First-principles data

## antipolar Pbca phase of Hf$_{0.5}$Zr$_{0.5}$O$_2$ with Ga substituted on 12.5% of the cation sites and 3.12% of the O sites vacant for charge compensation, in-plane lattice fixed to the polar phase's (111) plane at -2% biaxial strain, most stable orientation of this phase, one Hf$_{14}$Zr$_{14}$Ga$_4$O$_{62}$ special quasirandom structure
PBEsol results
remark: not checked against measurements; the monoclinic phase is strongly distorted
energy relative to the monoclinic film: 25.2 meV per formula unit